First-principles data

We ran vdW-DF2 on (3-aminopropyl)triethoxysilane adsorbed on bare Cu(111) (coverage 0.67 per nm², intact) and found that its shortest N_ads–Cu_surf bond distance is 2.23 Å.